First-principles data

| crystal | symmetry | system | theory | remark | result |
|---|---|---|---|---|---|
| Hf3Nb3Sn2 | R32 | - | DFT-r2SCAN | the magnetic order is undecided | net spin moment 0.00 Bohr magnetons per atom |
| GeInTe | R-3m | neutral tellurium-site vacancy, Te-rich growth conditions | DFT-r2SCAN | - | energy of formation 1.94 eV |